DFT results

SnGe [P63mc], (10-10) surface, 11.2 Å film, hydrogen-capped | HSE06 | calculated energy band gap: 0.94 eV
Rb2SnBr2Cl4 [I4/mmm] | OFR2 (remark: doubtful) | orientationally averaged effective hole mass (harmonic average): 1.233 m_0
Y2CF2 [P-3m1], (11-20) surface, 7.3 Å film | r²SCAN+D3(BJ) | surface energy γ: 1.71 J m⁻²
tetrataenite (NiFe) | PBEsol+DMFT | highest long-lived on-site d-electron moment in the paramagnetic (PM) phase: 2.084 μB | max. instantaneous d moment: 2.502 μB
Ti2Pt9Pd [P4/mmm] | SCAN+rVV10 | density of states N(E) averaged over approximately E_F ± 0.4 eV: 0.722 states/eV per atom
Sc2BiSbTe6 [Cm], 2D slab, layer count 2 | r²SCAN+D3(BJ) | cleavage energy E_cl: 0.31 J m⁻²
ScRuPtSn [I-4m2], neutral platinum on the tin site, supercell size: 32 atoms, reference: pure elements | TPSS (remark: doubtful: it includes the strain energy of another functional's geometry) | E_f: 0.91 eV
Pt4SSe4Te3 [Pm] | r2SCAN (remark: doubtful: it includes the strain energy of another functional's geometry) | formation energy per atom: -0.41 eV per atom